DFT results

orthorhombic Ti2 Zr1 (space group Cmcm); r²SCAN; spectral width of the indefinite-permittivity range 0.00 eV; average interband ε₂ between 800 and 2500 nm 48
orthorhombic Au1 Cu1 Sb2 (space group Amm2); r²SCAN; spectral width of the indefinite-permittivity range 0.00 eV; average interband ε₂ between 800 and 2500 nm 33
Y5GeSe4 (space group Immm); r²SCAN; spectral width of the indefinite-permittivity range 0.00 eV; average interband ε₂ between 800 and 2500 nm 5.6
tetragonal Ni5 Si1 Zn2 (space group I4/mmm); r²SCAN; spectral width of the indefinite-permittivity range 0.00 eV; average interband ε₂ between 800 and 2500 nm 38
tetragonal Ca1 Pd1 Ru1 Si2 (space group I-4m2); r²SCAN; spectral width of the indefinite-permittivity range 0.00 eV; average interband ε₂ between 800 and 2500 nm 26
tetragonal Cr1 Ir2 V1 (space group P4/mmm); r²SCAN; spectral width of the indefinite-permittivity range 0.00 eV; average interband ε₂ between 800 and 2500 nm 66
orthorhombic Ag1 Ga6 Mg1 (space group Cmmm); r²SCAN; spectral width of the indefinite-permittivity range 0.00 eV; average interband ε₂ between 800 and 2500 nm 95
tetragonal Al8 Ga1 (space group I4/mmm); r²SCAN; spectral width of the indefinite-permittivity range 0.00 eV; average interband ε₂ between 800 and 2500 nm 54
orthorhombic Al2 Ni1 Tb1 (space group Cmcm); r²SCAN; spectral width of the indefinite-permittivity range 0.00 eV; average interband ε₂ between 800 and 2500 nm 26
monoclinic La3 N1 Se1 Te1 (space group P21/m); r²SCAN+rVV10; spectral width of the indefinite-permittivity range 0.00 eV; average interband ε₂ between 800 and 2500 nm 16
La2PdAu3In4 (space group P-4m2); r²SCAN; spectral width of the indefinite-permittivity range 0.00 eV; average interband ε₂ between 800 and 2500 nm 29
BaMg3In2 (space group C2/m); r²SCAN; spectral width of the indefinite-permittivity range 0.00 eV; average interband ε₂ between 800 and 2500 nm 30
tetragonal La1 N1 P1 Ru1 (space group P4/nmm); r²SCAN; spectral width of the indefinite-permittivity range 0.00 eV; average interband ε₂ between 800 and 2500 nm 2.1
rhombohedral Cs2 F12 Sc1 Zn3 (space group R-3m); r²SCAN; spectral width of the indefinite-permittivity range 0.55 eV; average interband ε₂ between 800 and 2500 nm 1.5
orthorhombic Ce2 Pb1 Zn5 (space group Cmcm); r²SCAN; spectral width of the indefinite-permittivity range 0.00 eV; average interband ε₂ between 800 and 2500 nm 36
tetragonal In5 Pt1 Rh4 (space group P4/mmm); r²SCAN; spectral width of the indefinite-permittivity range 0.00 eV; average interband ε₂ between 800 and 2500 nm 25